Computed values

According to DFT-r2SCAN, monoclinic NiCu (Cm, No. 8) has a magnetization M of 0.0 Bohr magnetons per atom.
According to DFT-r2SCAN, orthorhombic Gd₃BS₆ (Cmc2₁, No. 36) has a magnetization M of 0.0 Bohr magnetons per atom.